First-principles data

Calculations on Mo(cyclo[C(CHCH3)CHCHCHCHCH])(PhEt) adsorbed on Mo(110) precovered with 9.1 O per nm² (1.75 nm² cell, PhEt: ethylbenzene) with optB88-vdW//rev-vdW-DF2 (remark: the same calculation in rev-vdW-DF2 missed its lab check on clean surfaces) yield a formation energy with Mo(s), CH4(g) and H2(g) as reference states of 13.44 eV.
Calculations on aqueous-phase OH⁻ attack cleaving the Hf–N linkage of the Hf(OH)3-NH2 cluster representing an oxidized hafnium nitride surface (hydrolytic pathway, 1 M etchant, 3 added explicit waters) with DLPNO-CCSD(T)/CBS//B3LYP-D4 plus ωB97M-V/SMD solvation (remark: this method missed its lab check; the change with temperature is unreliable; the metal has fewer neighbors than in many solids, so may react far more easily than its film; the metal may hold too few waters; ωB97M-V's barriers on metals are below measured ones) yield a common logarithm of the transition-state theory (TST) rate per bond per second in 1 molar etchant at 80 °C of 5.3.
Calculations on an O atom (bonded to 1 In, 1 Ga and 2 Zn; 3.36 Å from the defect) at interstitial H (charge +1; as a hydroxyl; nearest metals Ga at 2.3 Å, Ga at 2.7 Å, In at 2.8 Å, Zn at 2.9 Å and In at 3.0 Å) in InGaZnO4 (amorphous, quench rate = 3 K/ps) with r2SCAN (remark: such values missed their lab check; a learned potential made the glass; includes a lasting rearrangement of the glass) yield a nuclear quadrupole coupling constant C_Q of ¹⁷O of -2.63 MHz and a ηQ of 0.48.
With r2SCAN, we obtain for a vacant silicon site in sinoite (Si2N2O) (net magnetization 1 μB (q = -1), 0 μB (q = -2), metastable geometry for q = -2) (remark: one charge is never the lowest (negative U); such energies were too low in their lab check) a vertical emission energy for radiative capture of an electron by the defect in charge state -1 of 2.65 eV, a vertical defect-to-conduction-band transition energy, initial charge -2 of 4.48 eV, a vertical emission energy for radiative capture of a hole by the defect in charge state -2 of 1.15 eV and a Franck-Condon photoionization energy for hole release from charge -1 of 2.98 eV.